{"formula": "SnS containing 10^19.6 Li atoms/cm³, grown at 450 °C and anion richness 1 (0 = anion-poor, 1 = anion-rich)", "xc": "Our DFT code (r2SCAN)", "remark": "in holes, at the solubility limit", "common logarithm of the doping limit per cubic centimetre": 20.45}
{"formula": "NaTaF6", "sg": "R-3, rhombohedral", "case": "(11-20) face", "xc": "r2SCAN+rVV10", "surface energy γ [J/m²]": 0.3}
{"formula": "Si: silicon with 1 As added and 3 Si removed, in charge state −1, structure c128ca", "xc": "Our DFT code (PBEsol)", "energy difference ΔE with respect to the starting configuration [eV]": -0.04}
{"formula": "WAlB MAB phase", "xc": "r2SCAN", "crystal density [g cm⁻³]": 10.65, "ΔE vs. competing phases [meV/atom]": -19, "energy of cohesion [eV atom⁻¹]": 6.24, "density of states at the Fermi level [per eV per atom]": 0.19}
{"formula": "Cs2KBiCl6", "sg": "P21/c", "xc": "r2SCAN", "ion-clamped dielectric constant (r²SCAN)": 2.80}
{"formula": "AcPtSi", "sg": "P63/mmc, hexagonal", "xc": "r2SCAN", "formation energy per atom [eV atom⁻¹]": -1.2}
{"formula": "CsTl3Cl4", "sg": "I4mm", "xc": "r2SCAN+rVV10", "magnetic moment per atom [μB per atom]": 0.0}
{"formula": "NpPd5Al2", "sg": "I4/mmm, tetragonal", "xc": "r2SCAN", "magnetic moment per atom [μB per atom]": 0.0}
{"formula": "Li3VO4", "sg": "Pmn21, orthorhombic", "xc": "DD-RSH-CAM", "computed bandgap difference (lowest direct − fundamental, DD-RSH-CAM) [eV]": 0.07}
{"formula": "KZrS2", "sg": "R-3m", "case": "(10-14) surface", "xc": "PBE", "E_vac − E_F [eV]": 2.8}
{"formula": "BaLaGa", "sg": "Cmcm, orthorhombic", "xc": "PBE", "V/N [Å³/atom]": 39}
{"formula": "Si3As2", "sg": "C2/m", "xc": "HSE06", "computed minimum vertical gap between the valence and conduction bands [eV]": 0.47}
{"formula": "MoS2: monolayer MoS2 with 3 H added and 1 S removed, structure 1688d9", "xc": "Our DFT code (PBEsol)", "energy difference ΔE with respect to the starting configuration [eV]": 0.00}
{"formula": "LiMg6Zn2ScO10", "sg": "C2/m, monoclinic", "xc": "r2SCAN", "V/N [Å³/atom]": 9}
{"formula": "Pb in Cu at 480 °C and +1.5 GPa", "xc": "Our DFT code (LDA)", "remark": "positive pressure is hydrostatic tension", "exchange barrier [eV]": 0.208, "lattice relaxation volume of the solute [Å3]": 13.6, "pre-exponential frequency factor [THz]": 2.23, "log₁₀ D_solute (cm²/s)": -12.03}
{"formula": "CuAlO2 grown at 880 °C (anion share 0.6, Cu share 1) with Mg at a doping level of 10^16.6 cm⁻³", "xc": "VASP (PBEsol)", "log10 of the compensating charge concentration in cm⁻³": 13.98}
{"formula": "hexagonal ZnTe", "sg": "P63mc, hexagonal", "case": "(10-10) face", "xc": "r2SCAN+rVV10", "EA (semi-local DFT) [eV]": 3.34, "IE (semilocal DFT) [eV]": 5.32, "measured": "ZnTe (F-43m): ionisation energy 5.79 eV; ZnTe (zincblende, F-43m): electron affinity 3.53 eV"}
{"formula": "Ag3NbTe4", "sg": "P-43m, cubic", "xc": "r2SCAN+rVV10", "magnetic moment per atom [μB per atom]": 0.0}
{"formula": "LaThI6", "sg": "R3", "xc": "vdW-DF3-opt2", "formation energy per atom [eV atom⁻¹]": -1.3}
{"formula": "TiPt3", "sg": "Pmmn", "xc": "PBE", "magnetic moment per atom [μB per atom]": 0.0}
{"formula": "RbNaO", "sg": "P4/nmm", "case": "(100) surface", "xc": "HSE06, with the vacuum from r2SCAN+rVV10", "ionization energy I from DFT-HSE06 [eV]": 3.26, "electron affinity (EA) from the HSE06 hybrid functional [eV]": -0.56}
{"formula": "TiN electrode on the HfO2/SiO2 bilayer (1.8 nm/0.7 nm) with 3 N at the O plane and 1 Al at the cap plane", "xc": "VASP (PBE)", "V_T [V]": -0.178, "log₁₀ of the gate dielectric leakage [A/cm²]": -1.87, "effective work function φ_eff [eV]": 4.03}
{"formula": "PrP", "sg": "Fm-3m", "case": "(100) surface", "xc": "RPBE", "ΔE_H (RPBE) [eV]": 0.48, "CH3 adsorption energy (RPBE) [eV]": 1.51, "RPBE adsorption energy difference ΔE_H − ΔE_CH3 [eV]": -1.03}
{"formula": "RhPdAs", "sg": "Pnma, orthorhombic", "case": "(001) face", "xc": "r2SCAN+rVV10", "surface energy γ [J/m²]": 1.6}